* type-II clathrate CsNa<sub>2</sub>Si<sub>17</sub>(100) surface, terminated by 2 Na, with 2 Si beneath: r2SCAN meta-GGA work function φ 3.13 eV
* Ni<sub>2</sub>MnGa(101) surface (space group I4/mmm), terminated by a half layer of Mn, with Ni beneath: r2SCAN meta-GGA work function φ 3.82 eV